Computed values

* alpha-quartz germania, Al-P pair (Al_Ge–P_Ge), charge +1, spin 1/2, about C1 symmetry, nucleus: Ge with 4 O at 1.72 to 1.83 Å, 1.83 Å from the atom with the most spin: HSE (remark: HSE06, which gave the structure, may spread the hole too far; the isotropic part lacks core polarization) isotropic component of the germanium-73 hyperfine tensor 13.2 MHz, anisotropic ⁷³Ge hyperfine coupling constant b (A∥ = a + 2b) 0.37 MHz
* 2H-MoTe2 in P63/mmc, interstitial O, with the pure elements as reservoirs: rev-vdW-DF2 with HSE06 band edges (remark: a lower state may be missing; not checked against measurements) defect formation enthalpy with the Fermi energy at midgap -0.92 eV, thermodynamically stable charge state at E_F = E_VBM + E_g/2 0.00 e